RhIn₆ (P4/mmm, tetragonal)
functional: DFT-PBEsol
bulk modulus: 60 GPa

MgTa2Se3S (Pmn21)
functional: DFT-PBEsol
bulk modulus: 82 GPa

TaPt₄ (I4/m, tetragonal)
functional: SevenNet-0 (machine-learned potential)
bulk modulus: 247 GPa

Co₃Cu₃Ni₂ (P2/m, monoclinic)
functional: SevenNet-l3i5 (machine-learned potential)
bulk modulus: 193 GPa

H₄NI phase III
functional: PET-MAD-S 1.6+D3(BJ) (machine-learned potential)
bulk modulus: 15 GPa
experiment: H4NI (8-coordinate, Pm-3m): bulk modulus 18.8 GPa (8-coordinate polymorph)

Po₆Bi₂As₄Se₃ (C2/m, monoclinic)
functional: PET-MAD-S 1.6+D3(BJ) (machine-learned potential)
bulk modulus: 24 GPa

Y₆AsS₅ (C2/m, monoclinic)
functional: PET-MAD-S 1.6 (machine-learned potential)
bulk modulus: 88 GPa

NiAgAl₂ (P4/mmm, tetragonal)
functional: DFT-PBEsol
bulk modulus: 134 GPa

Mg3LaY2Ir3 (Amm2)
functional: PET-OMat-S (machine-learned potential)
bulk modulus: 87 GPa

MgHgZnTe₃ (Cm, monoclinic)
functional: DFT-PBEsol
bulk modulus: 42 GPa

ordered Cd₀.₂Zn₀.₈S₀.₄Se₀.₆ (Imm2, orthorhombic)
functional: Stillinger-Weber (force field)
bulk modulus: 72 GPa

ordered OsSbTe₀.₇₅S₀.₂₅ (P1, triclinic)
functional: PET-MAD-S 1.6 (machine-learned potential)
bulk modulus: 125 GPa